{"compound": "CdInAlSnN4", "space_group": "I-4", "method": "r²SCAN", "heat of formation [eV/atom]": -0.35}
{"compound": "Ba3YCu4O8", "space_group": "P4/mmm", "method": "r²SCAN", "remark": "the magnetic order is undecided", "net spin moment [μB/atom]": 0.02}
{"compound": "KPb2BiSe2S2", "space_group": "C2/m", "method": "r²SCAN+rVV10", "volume per atom [A^3/atom]": 28.2}
{"compound": "Be2GaPN4", "space_group": "I-4", "method": "r²SCAN", "net spin moment [μB/atom]": 0.00}
{"compound": "V7S8", "space_group": "C2/m", "method": "r²SCAN", "remark": "the magnetic order is undecided", "maximum local magnetic moment [μB]": 2.13, "magnetization [T]": 0.14}
{"compound": "Li2TlMgSbSe4", "space_group": "R3m", "method": "r²SCAN+rVV10", "heat of formation [eV/atom]": -0.94}
{"compound": "Zn9In(CN2)10", "space_group": "P1", "system": "no spin", "method": "r²SCAN", "volume per atom [A^3/atom]": 13.4}
{"compound": "ordered In0.875Al0.125As (102) surface", "space_group": "C2", "method": "r²SCAN+rVV10", "surface energy per unit area [J/m²]": 0.72}
{"compound": "Li3VO4", "space_group": "I-42m", "method": "a fit to the RPA's screening (on r²SCAN's bands)", "screening wave vector [Å⁻¹]": 1.36}
{"compound": "MgO", "space_group": "P3m1", "experiment": "MgO (Fm-3m): formation enthalpy -601.5 kJ/mol (298.15 K)", "method": "r²SCAN", "heat of formation [eV/atom]": -2.90}
{"compound": "Fe2O3", "space_group": "C2/c", "experiment": "Fe2O3 (hematite, R-3c): Young's modulus 275 GPa; Fe2O3 (trigonal, R-3c): shear modulus 93 GPa (polycrystal, 293 K)", "method": "r²SCAN+U", "shear modulus [GPa]": 68, "Young's modulus E [GPa]": 180}
{"compound": "ZrIrAu (100) surface", "space_group": "Cmcm", "method": "r²SCAN", "surface energy per unit area [J/m²]": 1.41}
{"compound": "BaCu2Te2", "space_group": "I4/mmm", "method": "r²SCAN", "density ρ [g/cm³]": 6.67, "E_coh per atom [eV/atom]": 3.69}
{"compound": "Zn3Ga2Sn2SiN8", "space_group": "Pc", "method": "r²SCAN", "net spin moment [μB/atom]": 0.00}
{"compound": "CsZr4Te2", "space_group": "Cmcm", "method": "rev-vdW-DF2", "computed energy gap [eV]": 0.00}
{"compound": "ilmenite-type MgGeO3", "experiment": "bulk modulus 187 GPa (ilmenite structure, isothermal, pressure derivative assumed 4, static compression)", "method": "r²SCAN", "incompressibility [GPa]": 188}
{"compound": "Ni6Ag3Cd2In13", "space_group": "Amm2", "method": "r²SCAN", "density ρ [g/cm³]": 8.50, "E_hull (compound itself excluded from the hull) [meV/atom]": 23, "E_coh per atom [eV/atom]": 3.05, "density of states at the Fermi energy [per eV per atom]": 0.37}
{"compound": "TeO2", "space_group": "P2_12_12_1", "experiment": "TeO2 (P41212): formation enthalpy -77.69 kcal/mol (298 K)", "method": "r²SCAN+rVV10", "heat of formation [eV/atom]": -1.14}
{"compound": "LaCdAsSe", "space_group": "Pmmn", "method": "r²SCAN+rVV10", "shear modulus [GPa]": 30, "Young's modulus E [GPa]": 78}
{"compound": "Ba4WO7", "space_group": "P2_1", "method": "B3LYP", "volume per atom [A^3/atom]": 18.6}
{"compound": "ZnRhO3", "space_group": "R-3", "method": "r²SCAN", "density ρ [g/cm³]": 6.82, "E_hull (compound itself excluded from the hull) [meV/atom]": 111, "E_coh per atom [eV/atom]": 4.18, "density of states at the Fermi energy [per eV per atom]": 0.49}
{"compound": "Na3Li2NbO4(O2)", "space_group": "C2/c", "method": "r²SCAN", "heat of formation [eV/atom]": -2.04}
{"compound": "ZrIrAs", "space_group": "Pnma", "method": "r²SCAN", "volume per atom [A^3/atom]": 16.6}
{"compound": "Rb2CaSnO4", "space_group": "I-4", "method": "HSE06", "computed minimum vertical gap between the valence and conduction bands [eV]": 4.39}
{"compound": "KCuHgHfO4", "space_group": "P2/m", "method": "HSE06", "heat of formation [eV/atom]": -1.79}
{"compound": "Cs3SeS4", "space_group": "P-1", "method": "r²SCAN+rVV10", "heat of formation [eV/atom]": -0.87}
{"compound": "YRuSi", "space_group": "P4/nmm", "system": "elements: metals", "method": "r²SCAN", "remark": "another defect is cheaper", "minimum site-exchange energy of two unlike atoms [eV]": 3.66}
{"compound": "Zr5TaNi6", "space_group": "Amm2", "method": "r²SCAN", "incompressibility [GPa]": 157}
{"compound": "Ca7Zn8Os(CO3)16", "space_group": "R-3", "method": "r²SCAN", "density ρ [g/cm³]": 3.86, "E_hull (compound itself excluded from the hull) [meV/atom]": 37, "E_coh per atom [eV/atom]": 5.54}
{"compound": "Ga4Si3P3N13", "space_group": "P-43n", "method": "PBEsol", "shear modulus [GPa]": 102, "Young's modulus E [GPa]": 258}
{"compound": "CoNi6Pb", "space_group": "P4/nmm", "method": "r²SCAN", "volume per atom [A^3/atom]": 13.2}
{"compound": "Ni3Rh2AgGa4Bi", "space_group": "P4/nmm", "system": "(001) surface, no spin", "method": "r²SCAN", "surface energy per unit area [J/m²]": 0.32}